ZnSnO3 in C2, no. 5 by r2SCAN → mean electron effective mass 0.26 electron masses
Ba2TeH2 in I4/mmm, no. 139 by GLLB-SC → mean electron effective mass 0.47 electron masses
K2SBr5Cl in I4mm, no. 107 by PBEsol+D3(BJ) → mean electron effective mass 0.25 electron masses
Te2AsPS in C2/m, no. 12 by rVV10 → mean electron effective mass 0.09 electron masses